DFT results

At the r2SCAN level, PrZnGa (space group P6̄m2) shows a Pr d-orbital density of states at the Fermi level of 0.22 per eV per Pr atom.